## Li2MgSnSe4 (space group I-4)
DFT-HSE06 results
remark: without LO-TO splitting
highest phonon wavenumber at q = 0 (without LO–TO splitting): 335 1/cm